Simulation summary

Compound	System	Theory	Remark	Stable charge with the Fermi level at the VBM of amorphous InGa3Zn2O8 [e]	Stable charge with the Fermi level at the CBM of amorphous InGa3Zn2O8 [e]
In_Hf near the a-HfO$_{2}$/a-InGa$_{3}$Zn$_{2}$O$_{8}$ interface	5.7 Å from interface 1 in a-HfO$_{2}$, coordinated by 7 O	HISS	one site in one model; shallow levels aren't counted	1	-1